First-principles data

## wurtzite zinc monoxide (P6_3mc, no. 186), (Ga_Zn + N_O) complex, charge 0, Cs symmetry, atom: the defect's N, with 1 Ga and 3 Zn as neighbours
r²SCAN results
on-site force constant along the stiffest axis (all other atoms fixed): 24.6 eV/Å²
middle eigenvalue of the on-site force-constant matrix with all other atoms held fixed: 16.7 eV/Å²
on-site force constant along the softest direction (all other atoms fixed): 15.9 eV/Å²

## InF3 (01-12) surface, reaction In(dmae)* + 2 F* → In vacancy + InF2(dmae)(g) (dmae = 2-dimethylaminoethoxide) at a top In atom (originally bonded to 6 F), 1.17 nm² surface cell
HSE06-D3(BJ)//r2SCAN+rVV10 results
remark: not checked against measurements
energy required for desorption of the etch product: 4.80 eV